Relaxed structures from a DFT study of MoH2Cp2 adsorbed on Mo/Si-terminated tetragonal MoSi2(110)

They can include metastable forms and reference structures, such as a clean host or a free molecule. Learned potentials proposed many of the starting structures, and made any amorphous part.

A slab (C10H12Mo37Si72), relaxed in rev-vdW-DF2 with the first 54 atoms held:
131
Lattice="13.6297 0 0 -6.8034 11.8102 0 0 0 25" pbc="T T F"
Si 3.422 0.648 6
Si 7.966 0.648 6
Si 12.509 0.648 6
Mo 1.138 1.968 6
Mo 5.681 1.968 6
Mo 10.224 1.968 6
Si -1.147 3.289 6
Si 3.396 3.289 6
Si 7.94 3.289 6
Si 1.154 4.585 6
Si 5.698 4.585 6
Si 10.241 4.585 6
Mo -1.13 5.905 6
Mo 3.413 5.905 6
Mo 7.956 5.905 6
Si -3.415 7.226 6
Si 1.129 7.226 6
Si 5.672 7.226 6
Si -1.113 8.521 6
Si 3.43 8.521 6
Si 7.973 8.521 6
Mo -3.398 9.842 6
Mo 1.145 9.842 6
Mo 5.689 9.842 6
Si -5.683 11.162 6
Si -1.139 11.162 6
Si 3.404 11.162 6
Mo 0 0 8.274
Mo 4.543 0 8.274
Mo 9.086 0 8.274
Si 2.259 1.321 8.274
Si 6.802 1.321 8.274
Si 11.345 1.321 8.274
Si 0.017 2.616 8.274
Si 4.56 2.616 8.274
Si 9.103 2.616 8.274
Mo -2.268 3.937 8.274
Mo 2.275 3.937 8.274
Mo 6.819 3.937 8.274
Si -0.009 5.257 8.274
Si 4.534 5.257 8.274
Si 9.077 5.257 8.274
Si -2.251 6.553 8.274
Si 2.292 6.553 8.274
Si 6.835 6.553 8.274
Mo -4.536 7.873 8.274
Mo 0.008 7.873 8.274
Mo 4.551 7.873 8.274
Si -2.277 9.194 8.274
Si 2.266 9.194 8.274
Si 6.809 9.194 8.274
Si -4.519 10.49 8.274
Si 0.024 10.49 8.274
Si 4.568 10.49 8.274
Mo 1.143 1.965 10.509
Mo 5.681 1.967 10.515
Mo 10.234 1.983 10.524
Mo -1.131 5.89 10.522
Mo 3.409 5.905 10.514
Mo -3.401 9.84 10.518
Mo 1.145 9.845 10.512
Mo 5.686 9.844 10.512
Si 3.423 0.647 10.564
Si 12.511 0.646 10.562
Si 7.966 0.652 10.563
Si -1.138 3.286 10.568
Si 3.401 3.284 10.565
Si 7.936 3.287 10.594
Si 1.157 4.584 10.569
Si 5.697 4.576 10.582
Si 10.239 4.586 10.575
Mo 7.957 5.909 10.571
Si -3.419 7.233 10.585
Si 1.128 7.227 10.569
Si 5.668 7.226 10.55
Si -1.115 8.523 10.562
Si 3.416 8.53 10.559
Si 7.977 8.526 10.578
Si -5.677 11.161 10.568
Si -1.137 11.163 10.562
Si 3.403 11.165 10.569
Mo 9.087 0.018 12.709
Mo 2.281 3.931 12.71
Mo -0.007 7.874 12.708
Mo 4.542 7.877 12.687
Mo -6.802 11.806 12.709
Mo -2.257 11.806 12.71
Si 2.24 1.325 12.819
Si 6.78 1.335 12.813
Si 11.335 1.317 12.798
Si 0.052 2.587 12.801
Si 4.587 2.605 12.823
Si 9.124 2.588 12.839
Mo -2.256 3.938 12.79
Mo 6.819 3.925 12.807
Si 4.494 5.25 12.805
Si 0.007 5.288 12.825
Si -2.212 6.538 12.781
Si 2.31 6.54 12.831
Si 6.761 6.582 12.824
Mo -4.513 7.866 12.824
Si -2.296 9.205 12.813
Si 2.231 9.213 12.835
Si 6.784 9.229 12.793
Si -4.491 10.471 12.832
Si 0.046 10.48 12.813
Si 4.581 10.48 12.83
Si 9.12 5.215 12.89
H 7.206 4.349 14.648
H 9.241 7.253 14.669
Mo 7.873 6.058 14.959
H 4.998 7.415 15.086
C 11.478 3.371 15.23
C -2.576 4.718 15.198
H -1.11 3.056 15.305
H -1.887 5.557 15.288
C 9.668 4.804 15.742
C 5.86 7.11 15.689
H 7.166 8.931 15.701
C 10.367 2.578 15.751
H 10.378 1.493 15.854
C 6.978 7.915 16.041
C 9.335 3.408 16.077
H 5.288 5.026 16.271
C 5.978 5.861 16.36
H 8.373 3.084 16.474
H 9.689 5.479 16.616
C 7.773 7.174 16.976
C 7.149 5.904 17.169
H 8.68 7.529 17.459
H 7.511 5.101 17.806

A slab (C10H12Mo37Si72), relaxed in rev-vdW-DF2 with the first 54 atoms held:
131
Lattice="13.6297 0 0 -6.8034 11.8102 0 0 0 25" pbc="T T F"
Si 3.422 0.648 6
Si 7.966 0.648 6
Si 12.509 0.648 6
Mo 1.138 1.968 6
Mo 5.681 1.968 6
Mo 10.224 1.968 6
Si -1.147 3.289 6
Si 3.396 3.289 6
Si 7.94 3.289 6
Si 1.154 4.585 6
Si 5.698 4.585 6
Si 10.241 4.585 6
Mo -1.13 5.905 6
Mo 3.413 5.905 6
Mo 7.956 5.905 6
Si -3.415 7.226 6
Si 1.129 7.226 6
Si 5.672 7.226 6
Si -1.113 8.521 6
Si 3.43 8.521 6
Si 7.973 8.521 6
Mo -3.398 9.842 6
Mo 1.145 9.842 6
Mo 5.689 9.842 6
Si -5.683 11.162 6
Si -1.139 11.162 6
Si 3.404 11.162 6
Mo 0 0 8.274
Mo 4.543 0 8.274
Mo 9.086 0 8.274
Si 2.259 1.321 8.274
Si 6.802 1.321 8.274
Si 11.345 1.321 8.274
Si 0.017 2.616 8.274
Si 4.56 2.616 8.274
Si 9.103 2.616 8.274
Mo -2.268 3.937 8.274
Mo 2.275 3.937 8.274
Mo 6.819 3.937 8.274
Si -0.009 5.257 8.274
Si 4.534 5.257 8.274
Si 9.077 5.257 8.274
Si -2.251 6.553 8.274
Si 2.292 6.553 8.274
Si 6.835 6.553 8.274
Mo -4.536 7.873 8.274
Mo 0.008 7.873 8.274
Mo 4.551 7.873 8.274
Si -2.277 9.194 8.274
Si 2.266 9.194 8.274
Si 6.809 9.194 8.274
Si -4.519 10.49 8.274
Si 0.024 10.49 8.274
Si 4.568 10.49 8.274
Mo 1.153 1.988 10.538
Mo 10.222 1.971 10.507
Si 3.409 3.282 10.533
Mo -1.127 5.902 10.524
Mo 3.403 5.884 10.535
Mo 7.959 5.912 10.514
Mo -3.402 9.837 10.515
Mo 1.142 9.841 10.508
Mo 5.687 9.844 10.511
Si 3.42 0.638 10.578
Si 7.966 0.647 10.559
Si 12.506 0.649 10.564
Mo 5.686 1.967 10.559
Si -1.154 3.293 10.557
Si 7.945 3.296 10.572
Si 1.163 4.579 10.612
Si 5.705 4.594 10.577
Si 10.234 4.589 10.565
Si -3.413 7.225 10.568
Si 1.122 7.228 10.559
Si 5.671 7.226 10.567
Si -1.12 8.524 10.566
Si 3.428 8.524 10.564
Si 7.968 8.525 10.56
Si -5.681 11.164 10.568
Si -1.143 11.154 10.575
Si 3.409 11.159 10.562
Mo 0.003 0.018 12.706
Mo 11.349 3.934 12.707
Mo 0.003 7.879 12.707
Mo 4.538 7.863 12.707
Mo 9.085 7.881 12.708
Mo 2.289 11.803 12.693
Si 11.308 1.332 12.819
Si -0.044 2.599 12.778
Si 4.549 2.621 12.796
Si 9.129 2.61 12.803
Mo 6.811 3.966 12.77
Si 4.55 5.295 12.838
Si 9.045 5.27 12.826
Si -2.239 6.543 12.83
Si 2.283 6.609 12.784
Si 6.858 6.553 12.819
Si -2.299 9.216 12.825
Si 2.234 9.215 12.819
Si 6.775 9.215 12.818
Si -4.503 10.473 12.824
Si 0.037 10.465 12.804
Si 4.597 10.473 12.834
Mo -2.277 11.802 12.771
Si 2.243 1.287 12.854
Si 6.835 1.307 12.868
Mo 2.32 3.912 12.891
Si -0.056 5.279 12.854
H 4.644 0.53 14.595
H 6.296 3.693 14.57
Mo 5.643 2.024 15.023
C 2.182 2.613 15.001
C 1.951 4.06 15.021
C 3.289 4.631 15.065
H 8.058 0.063 15.179
H 1.344 1.946 15.216
H 3.423 5.694 15.275
H 1.035 4.549 15.368
C 3.485 2.372 15.723
H 8.549 2.676 15.704
C 7.453 0.726 15.802
C 4.171 3.632 15.761
C 7.729 2.087 16.108
C 6.29 0.334 16.532
H -0.978 11.162 16.511
H 3.367 1.717 16.589
H 4.649 4.029 16.66
C 6.745 2.54 17.032
C 5.861 1.452 17.297
H 6.689 3.536 17.461
H 5.007 1.476 17.968

A slab (C10H12Mo37Si72), relaxed in rev-vdW-DF2 with the first 54 atoms held:
131
Lattice="13.6297 0 0 -6.8034 11.8102 0 0 0 25" pbc="T T F"
Si 3.422 0.648 6
Si 7.966 0.648 6
Si 12.509 0.648 6
Mo 1.138 1.968 6
Mo 5.681 1.968 6
Mo 10.224 1.968 6
Si -1.147 3.289 6
Si 3.396 3.289 6
Si 7.94 3.289 6
Si 1.154 4.585 6
Si 5.698 4.585 6
Si 10.241 4.585 6
Mo -1.13 5.905 6
Mo 3.413 5.905 6
Mo 7.956 5.905 6
Si -3.415 7.226 6
Si 1.129 7.226 6
Si 5.672 7.226 6
Si -1.113 8.521 6
Si 3.43 8.521 6
Si 7.973 8.521 6
Mo -3.398 9.842 6
Mo 1.145 9.842 6
Mo 5.689 9.842 6
Si -5.683 11.162 6
Si -1.139 11.162 6
Si 3.404 11.162 6
Mo 0 0 8.274
Mo 4.543 0 8.274
Mo 9.086 0 8.274
Si 2.259 1.321 8.274
Si 6.802 1.321 8.274
Si 11.345 1.321 8.274
Si 0.017 2.616 8.274
Si 4.56 2.616 8.274
Si 9.103 2.616 8.274
Mo -2.268 3.937 8.274
Mo 2.275 3.937 8.274
Mo 6.819 3.937 8.274
Si -0.009 5.257 8.274
Si 4.534 5.257 8.274
Si 9.077 5.257 8.274
Si -2.251 6.553 8.274
Si 2.292 6.553 8.274
Si 6.835 6.553 8.274
Mo -4.536 7.873 8.274
Mo 0.008 7.873 8.274
Mo 4.551 7.873 8.274
Si -2.277 9.194 8.274
Si 2.266 9.194 8.274
Si 6.809 9.194 8.274
Si -4.519 10.49 8.274
Si 0.024 10.49 8.274
Si 4.568 10.49 8.274
Mo 1.152 1.988 10.537
Mo 10.223 1.971 10.506
Si 3.408 3.282 10.533
Mo -1.127 5.903 10.523
Mo 3.403 5.884 10.535
Mo 7.959 5.912 10.514
Mo -3.402 9.837 10.515
Mo 1.142 9.841 10.507
Mo 5.687 9.844 10.511
Si 3.42 0.638 10.579
Si 7.965 0.647 10.561
Si 12.506 0.648 10.563
Mo 5.687 1.966 10.562
Si -1.154 3.293 10.557
Si 7.944 3.296 10.572
Si 1.163 4.579 10.612
Si 5.705 4.594 10.578
Si 10.234 4.589 10.566
Si -3.413 7.225 10.568
Si 1.122 7.228 10.558
Si 5.671 7.226 10.567
Si -1.121 8.525 10.566
Si 3.428 8.524 10.563
Si 7.968 8.525 10.56
Si -5.682 11.164 10.568
Si -1.143 11.155 10.575
Si 3.409 11.16 10.561
Mo 0.003 0.017 12.706
Mo 11.35 3.934 12.707
Mo 0.003 7.88 12.707
Mo 4.538 7.863 12.707
Mo 9.084 7.88 12.708
Mo 2.291 11.803 12.693
Si 2.241 1.288 12.848
Si 11.309 1.333 12.819
Si -0.044 2.598 12.778
Si 4.549 2.622 12.797
Si 9.128 2.609 12.798
Mo 6.812 3.965 12.772
Si 4.55 5.294 12.839
Si 9.045 5.269 12.827
Si -2.239 6.544 12.83
Si 2.281 6.611 12.781
Si 6.859 6.552 12.82
Si -2.301 9.216 12.826
Si 2.235 9.215 12.819
Si 6.776 9.214 12.817
Si -4.504 10.473 12.823
Si 0.04 10.467 12.801
Si 4.596 10.473 12.832
Mo -2.28 11.802 12.774
Si 6.838 1.303 12.882
Mo 2.318 3.913 12.892
Si -0.056 5.28 12.852
H 4.612 0.54 14.596
H 6.317 3.677 14.579
Mo 5.628 2.022 15.029
C 2.172 2.64 15.02
C 1.953 4.086 15.023
C 3.296 4.649 15.057
H 1.332 1.974 15.229
H 3.437 5.711 15.263
H 1.043 4.588 15.364
H 0.796 11.496 15.357
H 8.64 2.172 15.519
C 3.476 2.396 15.735
C 4.173 3.648 15.756
C 7.192 0.515 15.935
C 7.745 1.822 16.029
H 3.373 1.736 16.6
H 4.675 4.049 16.641
C 6.027 0.467 16.76
C 6.927 2.587 16.911
H -1.427 11.417 16.894
H 7.081 3.628 17.18
C 5.875 1.743 17.365
H 5.074 2.037 18.037

A slab (C10H12Mo37Si72), relaxed in rev-vdW-DF2 with the first 54 atoms held:
131
Lattice="13.6297 0 0 -6.8034 11.8102 0 0 0 25" pbc="T T F"
Si 3.422 0.648 6
Si 7.966 0.648 6
Si 12.509 0.648 6
Mo 1.138 1.968 6
Mo 5.681 1.968 6
Mo 10.224 1.968 6
Si -1.147 3.289 6
Si 3.396 3.289 6
Si 7.94 3.289 6
Si 1.154 4.585 6
Si 5.698 4.585 6
Si 10.241 4.585 6
Mo -1.13 5.905 6
Mo 3.413 5.905 6
Mo 7.956 5.905 6
Si -3.415 7.226 6
Si 1.129 7.226 6
Si 5.672 7.226 6
Si -1.113 8.521 6
Si 3.43 8.521 6
Si 7.973 8.521 6
Mo -3.398 9.842 6
Mo 1.145 9.842 6
Mo 5.689 9.842 6
Si -5.683 11.162 6
Si -1.139 11.162 6
Si 3.404 11.162 6
Mo 0 0 8.274
Mo 4.543 0 8.274
Mo 9.086 0 8.274
Si 2.259 1.321 8.274
Si 6.802 1.321 8.274
Si 11.345 1.321 8.274
Si 0.017 2.616 8.274
Si 4.56 2.616 8.274
Si 9.103 2.616 8.274
Mo -2.268 3.937 8.274
Mo 2.275 3.937 8.274
Mo 6.819 3.937 8.274
Si -0.009 5.257 8.274
Si 4.534 5.257 8.274
Si 9.077 5.257 8.274
Si -2.251 6.553 8.274
Si 2.292 6.553 8.274
Si 6.835 6.553 8.274
Mo -4.536 7.873 8.274
Mo 0.008 7.873 8.274
Mo 4.551 7.873 8.274
Si -2.277 9.194 8.274
Si 2.266 9.194 8.274
Si 6.809 9.194 8.274
Si -4.519 10.49 8.274
Si 0.024 10.49 8.274
Si 4.568 10.49 8.274
Mo 1.134 1.971 10.513
Mo 5.684 1.961 10.514
Mo 10.225 1.968 10.513
Mo -1.126 5.907 10.507
Mo 3.416 5.92 10.521
Mo 7.959 5.916 10.542
Mo -3.402 9.831 10.525
Mo 1.141 9.841 10.511
Si 3.422 0.649 10.558
Si 7.962 0.644 10.571
Si 12.507 0.657 10.578
Si -1.145 3.291 10.559
Si 3.396 3.286 10.557
Si 7.947 3.277 10.558
Si 1.155 4.593 10.556
Si 5.691 4.573 10.551
Si 10.245 4.587 10.57
Si -3.406 7.223 10.568
Si 1.128 7.224 10.572
Si 5.669 7.235 10.595
Si -1.115 8.524 10.573
Si 3.426 8.523 10.573
Si 7.973 8.525 10.611
Mo 5.692 9.834 10.551
Si -5.68 11.168 10.576
Si -1.143 11.157 10.564
Si 3.4 11.163 10.556
Mo 2.274 3.942 12.697
Mo 6.818 3.901 12.696
Mo -2.252 3.95 12.714
Mo 0.007 7.878 12.719
Mo -2.272 11.8 12.707
Mo 2.284 11.788 12.714
Mo -0.011 0.034 12.779
Si 6.769 1.297 12.831
Si 2.24 1.361 12.796
Si 11.303 1.35 12.825
Si 4.574 2.594 12.817
Si 9.133 2.597 12.834
Si 0.058 2.66 12.801
Si 4.495 5.233 12.795
Si 9.097 5.239 12.819
Si -0.029 5.276 12.817
Si 6.773 6.417 12.792
Si -2.235 6.555 12.819
Si 2.321 6.551 12.837
Mo 4.566 7.871 12.817
Mo 9.079 7.888 12.801
Si -2.314 9.186 12.838
Si 2.244 9.187 12.808
Si -4.485 10.522 12.838
Si 0.041 10.484 12.817
Si 4.556 10.508 12.78
Si 6.879 9.31 12.899
H 5.098 8.303 14.642
H 8.634 8.033 14.65
Mo 6.824 7.7 14.883
H 6.889 4.476 15.098
C 6.229 11.106 15.113
C 0.307 0.388 15.179
H 5.154 11.237 15.247
H 0 1.424 15.323
C 6.822 5.404 15.679
C 6.911 9.882 15.659
C -5.225 11.682 15.679
H 2.485 0.469 15.794
H 4.616 5.761 15.802
C -5.354 10.359 15.973
H 8.973 5.862 16.087
C 5.626 6.05 16.083
C 7.924 6.103 16.236
H -4.553 9.721 16.345
H 6.358 9.578 16.564
C 5.983 7.127 16.954
C 7.408 7.163 17.047
H 5.284 7.789 17.459
H 7.997 7.863 17.633
